Simulation summary

formula; space group; case; method; remark; conduction band minimum below the vacuum level [eV]
vanadium antimonate (VSbO4); #109; (1 0 1) slab, top layer a half layer of O, then SbO2, from the bulk band edges; r²SCAN; -; 4.7
C14H18Cu2N2O14 (0 1 0) surface; #2; top layer H (out of HO), then CH (out of CuCHO), 2 H, C, HO2N, 2 H, ON (out of HO2N), C, a half layer of H and CuCHO, from the bulk band edges; r2SCAN+rVV10; -; 3.9
C6H18N2O6S2Zn; C2/c; (110) surface, ending in H over C, O (out of HO), H (out of HO), Zn and S, from the bulk band edges; HSE06; -; 0.7
BaIrSbO6 (10-10) surface; #149; top layer a half layer of BaO2, then Ir, from the bulk band edges; r²SCAN; -; 4.1
Ca4MgSe5 (10-17) surface; #166; top layer a half layer of Se, then Ca, Se, Ca, Se and Mg, from the bulk band edges; r2SCAN+rVV10; -; 2.7
C14H14CoN2O8; P-1; (001) surface, ending in half a plane of O over H and Co, from the bulk band edges; r2SCAN+rVV10; -; 3.6
Mg2Zn3SeS4; I-4m2; (001) surface, ending in half a plane of Zn over S, Zn, S and Mg, from the bulk band edges; r²SCAN; -; 3.3
KAgSe (1 1 0) surface; #129; top layer a half layer of Ag, then KSe, from the bulk band edges; HSE06; -; 2.9
MgAlBO4; Pnma; (110) surface, ending in BO over 2 O and O, from the bulk band edges; r²SCAN; -; 0.9
perovskite KNiF3; Pm-3m; (210) surface, ending in half a plane of KF over NiF2, from the bulk band edges; r2SCAN+U; -; 1.5
MgBe2N2 (0001) surface; #164; top layer Be, then N, from the bulk band edges; r²SCAN; -; -0.2
B2AsP (0 0 1) surface; #122; top layer a half layer of B, then AsP, from the bulk band edges; r²SCAN; -; 3.7
usovite (Ba2CaMgAl2F14); -; (0 0 1) slab, top layer F, then F and BaAlF, from the bulk band edges; r²SCAN; -; 0.6
κ-aluminium fluoride (3 1 0) surface; -; top layer AlF3, then 2 F, from the bulk band edges; HSE06; -; 1.7
MnSeO4·5H2O; P-1; (100) surface, ending in O over H and SeO2H2, from the bulk band edges; HSE06; -; 3.4
Hf2(CN2)N2; P-3m1; (0001) surface, ending in N over Hf, from the bulk band edges; HSE06; -; 3.6
chalcopyrite copper aluminum telluride (1 1 0) surface; -; top layer CuAlTe2, then CuAlTe2, from the bulk band edges; r2SCAN+rVV10; -; 3.3
CuGaTeSe; I212121; (101) surface, ending in Te over Ga, from the bulk band edges; r2SCAN+rVV10; -; 4.3
hafnium titanate (HfTiO4); #119; (0 0 1) slab, top layer O, then Ti, from the bulk band edges; HSE06; -; 3.9
Na5CoO2S (1 0 0) surface; #123; top layer Na3CoO2, then Na2S, from the bulk band edges; HSE06; -; 1.7
NaSm3SiS7 (11-20) surface; #173; top layer a half layer of Na2Si2S2, then 2 S, from the bulk band edges; HSE06; 4f levels left out; 3.3
SnP4O12 (0 0 1) surface; #60; top layer O (out of 3 O), then O, O, a half layer of P, P, O, 2 O (out of 3 O) and Sn, from the bulk band edges; r²SCAN; -; 6.9
indium niobate (InNbO4); #12; (1 1 0) slab, top layer O, then O and In, from the bulk band edges; HSE06; -; 3.0
Sr7GeN6 (1 0 0) surface; #60; top layer Sr, then Sr and N, from the bulk band edges; r²SCAN; -; 0.4